First-principles data

Within DFT-HSE06, tetragonal Co$_2$Ga$_3$Mn (P4/mmm) (remark: doubtful) is found to have a cell volume per atom of 13.3 Å^3/atom.